DFT results

Crystal	Space group	Case	Functional	Remark	Result
YF3(010) slab	-	ligand transfer F* + SiCl4 → Cl* + SiFCl3, which hands Cl to a top Y atom (originally bonded to 8 F), 1.66 nm² cell	HSE06-D3(BJ)//r2SCAN+rVV10	not checked against measurements	adsorption energy before reaction (negative if bound) -0.60 eV; E_rxn, isolated reactants to isolated products -0.43 eV; ΔE_rxn (separated reactants → adsorbed products, before desorption) -1.00 eV; reaction energy of the product desorption step 0.57 eV
B at the coincidence interface of Mo(110) with N-terminated wurtzite AlN(000-1)	-	one solute atom per 0.84 nm², matched at 6:5 surface cells, rotated by 19.5°, AlN strained by 1.4% and -0.6%	DFT (PBEsol)	the same calculation in r2SCAN missed its lab check; an idealized interface, with no sites tried inside the AlN; includes a transfer of charge that parted faces wouldn't have	change in ideal work of separation per segregant atom, Rice-Wang thermodynamic model, segregant on the AlN fracture surface (negative if embrittling) -4.78 eV
clean (110) facet of W	-	tetrakis(dimethylamido)zirconium adsorbed on a full inhibitor layer of (dimethylamino)trimethylsilane (bound by SiMe3(NMe2) → SiC5H14N* + ½ H2; 2.0 per nm²), 1.48 nm² cell	r2SCAN+rVV10	-	shortest distance from the molecule's Zr to an inhibitor's H 3.25 Å; Zr height of the precursor above the pristine layer's top heavy atom 2.4 Å; Bader charge of the adsorbate 0.00 e
aqueous half-reaction [Cu(CH2N5)(H2O)5]⁺ + e⁻ ⇌ [Cu(CH2N5)(H2O)] + 4 H2O	-	ligand, in any protonation state: 5-aminotetrazolate	ωB97M-V/SMD//B3LYP-D4 with no outer waters and a literature proton hydration energy	this method missed its lab check; the method's mean absolute error on like measurements is 0.49 V	standard reduction potential vs. SHE 0.82 V
diamond cubic Si	Fd-3m	interstitial vanadium (V, which isn't a vacancy), in its lowest form at each charge	DD-r2SCAN	-	relaxation volume ΔV_rel of the +2 charge state, Fermi energy at the valence band edge 8.2 Å³; relaxation volume at charge +2, Fermi level at the bottom of the conduction band 2.8 Å³; rate of change of the formation energy with equibiaxial tensile strain in (001), charge +2, Fermi level at the top of the valence band -64 meV/%; formation energy strain slope, uniaxial tension ∥ [110], q = +2, EF − E_VBM = 0 -30 meV/%
NiAl	Pm-3m	step along [1-11] on the (110) surface, unreconstructed, one layer high, from the vicinal (6 5 -1) surface with terraces 12.9 Å wide	LDA on rescaled PBEsol geometries	such dipoles came out smaller than the few measured ones	dipole moment per step-edge period μ_step (positive for a work function decrease) 0.188 D
OH-terminated amorphous InGaZnO4 (6.9 OH nm⁻²)	-	O atom (in C3H8AlO2; bonded to H and Al) of the adsorbed product of the step O-AlMe(OiPr)* + H2O → O-Al(OH)(OiPr)* + CH4 (earlier: AlMe2(OiPr) monomer binds at O-H and loses Me as CH4), coverage 0.86 per nm²	r2SCAN on r2SCAN+rVV10 geometries	one small patch, and a learned potential made the glass; the surface is metastable, as it has a lower form; the product may have lower forms	net Bader charge of the oxygen atom in the ground state -1.46 e; Bader charge on core-ionised O, counting the hole's positive charge -0.96 e; extra electrons in the adsorbate's Bader volumes with the core hole relative to the ground state (overestimate of charge transfer) 0.14
H at a subsurface interstitial site of Si-terminated IrSi(011)	-	axes b < a < c, 1.3 H atoms/nm², most stable site up to 2.15 Å deep	rev-vdW-DF2	this method missed its lab check on pure metals	hydrogen absorption energy E_abs referenced to gas-phase 1/2 H2 (negative values are exothermic) 0.62 eV; energy referenced to hydrogen adsorbed on the surface 1.05 eV
amorphous Si3N4 surface with 4.3 NH2 nm⁻² and 4.3 NH nm⁻²	-	RuO4 adsorbed on a full inhibitor layer of butylamine (bound by BuNH2 → C4H11N*; 1.7 per nm²), 1.16 nm² cell	transition-state theory on rev-vdW-DF2//r2SCAN+rVV10	not checked against measurements; one patch of a glass that a learned potential made; the adsorbed precursor is ionized, so this holds only at about one per cell; the slab has a lower form; with estimated vibrations	activation energy of non-dissociative desorption at 250 °C (Arrhenius) 0.99 eV; log10(k_des/s⁻¹) for molecular desorption at 150 °C 3.6; log10(k_des/s⁻¹) for molecular desorption at 250 °C 5.9; log10(k_des/s⁻¹) for molecular desorption at 350 °C 7.4
clean (0001) facet of Ru	-	reaction SiH3(NiPr2) → SiH2(NiPr2)* + H* (SiH3(NiPr2) = (diisopropylamino)silane), 1.01 nm² cell	r2SCAN+rVV10	not checked against measurements; other bonds change too	energy of the adsorbed products relative to the separated reactants -4.22 eV
In-Zn-O in the amorphous phase (In:Zn at. ratio 1:1)	-	O atom (bonded to 3 In and 2 Zn; to 2 In and 2 Zn without the defect; 2.60 Å from the defect) at an O vacancy holding two H (charge 0; as two H on metals; the missing O was bonded to 4 In; nearest metals In at 2.1 Å, In at 2.2 Å, In at 2.2 Å, In at 2.3 Å and Zn at 3.5 Å)	r2SCAN meta-GGA	not checked against measurements; a learned potential made the glass; with the core hole its sign may differ	initial-state oxygen 1s core-electron binding energy minus its mean value in the film without defects -0.30 eV; O 1s binding energy shift without final-state effects, relative to the same atom in the absence of the defect 0.00 eV
SiC	P63mc	Hf on Si's site at the stacking fault (4,1) on (0001), 4H polytype, Zhdanov numbers counted towards the Si face, charge 0, relative to its cubic site in the bulk	PBEsol on rescaled r2SCAN geometries (VASP)	not checked against measurements	segregation energy in a cubic-stacked layer 0.3 Å from the fault centre towards the cation face 0.165 eV; site energy at 2.2 Å from the fault center toward the anion face (cubic stacking) 0.173 eV; site energy at 4.7 Å from the fault center toward the anion face (cubic stacking) 0.009 eV